{"compound": "KLuSe2", "space_group": "P-3m1, trigonal", "system": "-1% biaxial strain in the (10-10) plane", "method": "DFT-PBEsol", "static dielectric constant": 12.6}
{"compound": "Be3Cd3S5Se", "space_group": "P3m1, trigonal", "method": "DFT-PBEsol", "static dielectric constant": 9.1}